Simulation summary

Formula  Space group  Case  Functional  Result
MgScRhIn3  Pmma  -  r2SCAN+SOC  density of states within about 0.4 eV of the Fermi energy 0.295 states/eV per atom
Ba2LaPd4Sn3  C222, orthorhombic  Ca_{Ba}, 1-in-6 replacement  optPBE-vdW  density of states within about 0.4 eV of the Fermi energy 0.606 states/eV per atom
Y3RhSi3  P-1  Bi substituting for Si (next to 1 Rh, 1 Si and 7 Y), 1 in 12  HISS  density of states within about 0.4 eV of the Fermi energy 0.382 states/eV per atom
SrPt2ZnIn  I-4m2, tetragonal  -  r2SCAN  density of states within about 0.4 eV of the Fermi energy 0.411 states/eV per atom
MnCo3Ni6  P21/m  -  r2SCAN  density of states within about 0.4 eV of the Fermi energy 0.822 states/eV per atom; degree of spin polarisation around EF -61.90 %; max. atomic spin moment ms 3.615 μ_B
Mn3FePdNi5  Pmm2  -  LDA  density of states within about 0.4 eV of the Fermi energy 1.391 states/eV per atom; degree of spin polarisation around EF 9.05 %; max. atomic spin moment ms 2.794 μ_B
Y2NiPdSi  Cm  -  HSE03  density of states within about 0.4 eV of the Fermi energy 0.525 states/eV per atom
Ru8Si3Ge  Pm  -  r2SCAN  density of states within about 0.4 eV of the Fermi energy 0.763 states/eV per atom; ΔH_mix relative to Ru2Si (Pnma) and Ru2Ge (Pnma) 3.943 meV/atom
Mo2V2Se7Te  Cm, monoclinic  Cr_{V} (next to 4 Se and 2 Te), 1-in-4 replacement  MS-B86bl  density of states within about 0.4 eV of the Fermi energy 0.211 states/eV per atom; degree of spin polarisation around EF 32.84 %; total magnetic moment per cell 4.994 μ_B; max. atomic spin moment ms 2.441 μ_B
Be2Cu4SiGeSe8  Imm2  -  LDA  density of states within about 0.4 eV of the Fermi energy 0.276 states/eV per atom
La4Sn3  I-43d, cubic  Ca_{La}, x_Ca = 12.5%  r2SCAN-L  density of states within about 0.4 eV of the Fermi energy 0.696 states/eV per atom
U3Si2C2  I4/mmm, tetragonal  B_{i}^0, 35-atom simulation cell  rVV10  density of states within about 0.4 eV of the Fermi energy 1.567 states/eV per atom; degree of spin polarisation around EF 28.62 %; total magnetic moment per cell 12.57 μ_B; max. atomic spin moment ms 1.315 μ_B